Simulation summary

## AlBa2NbO6 (Fm-3m, no. 225)
HSEsol results
remark: doubtful
harmonic average of the effective mass of holes over crystal directions: 1.173 m_0

## AgHBrI (Pm)
PBEsol results
remark: doubtful
harmonic average of the effective mass of holes over crystal directions: 0.570 m_0

## BeMg6Se3Te4 (R3m, no. 160)
mBJ results
harmonic average of the effective mass of holes over crystal directions: 0.663 m_0

## Sn3S2Se4 (P3m1)
r2SCAN-L results
harmonic average of the effective mass of holes over crystal directions: 0.652 m_0

## CaYAgSSe2 (Cmcm)
r²SCAN results
harmonic average of the effective mass of holes over crystal directions: 0.644 m_0

## GaInS2 (R3m, no. 160)
r²SCAN results
harmonic average of the effective mass of holes over crystal directions: 0.447 m_0
modulus of rigidity (Hill average): 13.22 GPa
VRH Young's modulus: 33.27 GPa
elastic constant C11: 83.03 GPa
elastic constant C12: 35.13 GPa

## Li4PRb2Sb (Pmm2, no. 25)
WC results
harmonic average of the effective mass of holes over crystal directions: 0.351 m_0

## CaClCsS (R3m, no. 160)
r2SCAN+rVV10 results
remark: doubtful
harmonic average of the effective mass of holes over crystal directions: 1.745 m_0

## Rb2MgSnSe4 (I-4)
r²SCAN results
harmonic average of the effective mass of holes over crystal directions: 0.832 m_0

## InSbV2O8 (P2)
AK13 results
remark: doubtful
harmonic average of the effective mass of holes over crystal directions: 2.058 m_0

## AcAgOTe (P4/nmm)
r²SCAN results
harmonic average of the effective mass of holes over crystal directions: 0.400 m_0

## AlIn4P5 (Imm2, no. 44)
r²SCAN results
harmonic average of the effective mass of holes over crystal directions: 0.236 m_0

## Cs3F2H4Na3 (Amm2, no. 38)
PBEsol results
harmonic average of the effective mass of holes over crystal directions: 1.193 m_0
frequency of the highest optical mode at Γ in the computed cell: 813.8 cm⁻¹

## InNO2Zn2 (Cmc21, no. 36)
r²SCAN results
harmonic average of the effective mass of holes over crystal directions: 0.350 m_0

## Ba3Br2H6Sr (Cm, no. 8)
r²SCAN results
remark: doubtful
harmonic average of the effective mass of holes over crystal directions: 0.416 m_0

## Fr2CsRbPt2H4 (Amm2)
PBEsol results
remark: doubtful
harmonic average of the effective mass of holes over crystal directions: 0.934 m_0

## AsBr2Ca3I (P4/mmm, no. 123)
r²SCAN results
harmonic average of the effective mass of holes over crystal directions: 0.394 m_0

## Tl2SnZn2Te4 (C2/m)
SCAN+rVV10 results
harmonic average of the effective mass of holes over crystal directions: 0.322 m_0

## As2KMg4P (P4/mmm, no. 123)
r²SCAN results
harmonic average of the effective mass of holes over crystal directions: 0.649 m_0

## CaCsH4Rb (I4mm, no. 107)
r2SCAN+D3(BJ) results
harmonic average of the effective mass of holes over crystal directions: 1.196 m_0

## Tl2ZnF4 (I4/mmm)
PBEsol results
harmonic average of the effective mass of holes over crystal directions: 1.613 m_0
elastic constant C11: 79.84 GPa
elastic constant C12: 33.49 GPa
elastic constant C13: 33.40 GPa
elastic constant C33: 67.19 GPa

## BaSn2SrTe4 (P2/m, no. 10)
rev-vdW-DF2 results
harmonic average of the effective mass of holes over crystal directions: 0.298 m_0

## CsRb2Au3Sb2 (R-3m)
PBEsol results
harmonic average of the effective mass of holes over crystal directions: 0.421 m_0
modulus of rigidity (Hill average): 9.43 GPa
VRH Young's modulus: 24.42 GPa
elastic constant C11: 29.82 GPa
elastic constant C12: 11.28 GPa

## BGaP2 (P3m1, no. 156)
r²SCAN results
harmonic average of the effective mass of holes over crystal directions: 0.319 m_0